DFT results

(001)-oriented monoclinic intermetallic Sc₂Mn₃Ru surface (C2/m), outermost layer a half layer of Ru, subsurface Sc by r²SCAN -> mean tensile surface stress (τ_11 + τ_22)/2 0.2 N/m
tetragonal AgAl₃As₂Se₂ (P4̄m2), Se-site F (FSe), defect formation energy minimized over growth conditions by r2SCAN with HSE06 band edges -> formation energy in the +1 charge state with the Fermi level at the valence band maximum 1.10 eV, formation energy in the -1 charge state with the Fermi level at the valence band maximum 2.92 eV
sphalerite-type CdTe, interstitial Te (Teᵢ) by r2SCAN+rVV10 with HSE06 band edges -> number of unpaired spins in charge state +1 1, number of unpaired spins in charge state 0 0.00
2H-YCuO2 (P63/mmc), self-trapped hole by r²SCAN -> trapping energy E_trap 0.19 eV, height of the level above the top of the valence band 0.70 eV, lattice distortion energy 0.51 eV
monoclinic indium gallium zinc oxide (InGaZnO₄) (P2/m), complex formed by an O vacancy and Ga-site Si (VO–SiGa), ordered alloy structure by HSE06 -> magnetic moment (q = +3) 0 Bohr magnetons, magnetic moment (q = +1) 0 Bohr magnetons
(102)-oriented monoclinic C₁₂H₁₀O₂PbS₂ surface (P2₁/c), outermost layer H, subsurface 2 H by r2SCAN+rVV10 -> calculated band gap energy at the crystal face 1.26 eV
(111̄)-oriented monoclinic Cu₂MgSiTe₃S surface (Cm), outermost layer Te, subsurface Si, from the bulk band edges by HSE06 -> EA 3.93 eV
L21 Cu₂MnAl, dilute Sn dopant by r²SCAN (remark: it replaces Al) -> enthalpy of solution at saturation 0.43 eV, relaxation volume ΔV_rel 8.0 Å³ per solute atom